SrCu2As2 (space group I4/mmm) was studied in r²SCAN, where its ΔEf equals -0.6 eV per atom.

CsCd4Sb3 (space group P4/mmm) was studied in r²SCAN, where its ΔEf equals -0.3 eV per atom.

NaGaCl4 (space group P212121) was studied in r2SCAN+rVV10, where its ΔEf equals -1.7 eV per atom.

Na7S2Cl3 (space group P3m1) was studied in r2SCAN+rVV10, where its ΔEf equals -1.6 eV per atom.